Calculations on ThSi2-type YSi2 (I41/amd) (+3% biaxial strain in the (110) plane) with HSE yield a lowest zone-center optical phonon frequency (negative if imaginary) of 88.45 cm-1.

Calculations on Ge4RuP4 (P1) with PET-MAD-S 1.6 (machine-learned potential) yield a lowest zone-center optical phonon frequency (negative if imaginary) of 129.2 cm-1.

Calculations on cubic MgAu3B (Pm-3m) with LDA yield a lowest zone-center optical phonon frequency (negative if imaginary) of -58.82 cm-1.

Calculations on trigonal ScMoSnN (P-3m1) with PET-OMAD-S (machine-learned potential) yield a lowest zone-center optical phonon frequency (negative if imaginary) of 66.18 cm-1.

With r²SCAN, we obtain for tetragonal magnesium selenate (I-4) ((001)-plane biaxial strain: +1.5%) a lowest zone-center optical phonon frequency (negative if imaginary) of 99.43 cm-1, a one-third of the trace of the high-frequency dielectric tensor of 2.099, a directionally averaged long-wavelength refractive index of 1.449 and a double refraction (ne − no) of 0.000.

With PET-OMat-S (machine-learned potential), we obtain for rhombohedral BaPtGa2 (R-3m) a lowest zone-center optical phonon frequency (negative if imaginary) of 52.16 cm-1.

With r²SCAN, we obtain for trigonal ordered LiBa0.5Ca0.5Sb (P-3m1) a lowest zone-center optical phonon frequency (negative if imaginary) of 71.16 cm-1.

With GGA-PBEsol, we obtain for tetragonal BeNa2SnS4 (I-4) a lowest zone-center optical phonon frequency (negative if imaginary) of 85.84 cm-1, a one-third of the trace of the high-frequency dielectric tensor of 5.031, a directionally averaged long-wavelength refractive index of 2.243 and a double refraction (ne − no) of 0.017.

With r2SCAN+D3(BJ), we obtain for monoclinic BiPSe2I2 (Pm) a lowest zone-center optical phonon frequency (negative if imaginary) of -124.8 cm-1.

Calculations on L12 Pt3In (Pm-3m) with GGA-PBEsol yield a lowest zone-center optical phonon frequency (negative if imaginary) of 103.2 cm-1, a λep of 0.394 and a mean free path of electrons at room temperature of 5.647 nm.

Calculations on TaTe4 (P4/mcc) (+1.6% uniaxial strain along [001], other dimensions held) with PET-OMAD-S (machine-learned potential) yield a lowest zone-center optical phonon frequency (negative if imaginary) of 66.19 cm-1.

Calculations on rhombohedral bismuth telluride (R-3m) with LDA yield a lowest zone-center optical phonon frequency (negative if imaginary) of 42.72 cm-1.